Calculated properties

Within r²SCAN, Fe₄Ge₂Y (space group Pnnm) is found to have a compression modulus of 119 GPa.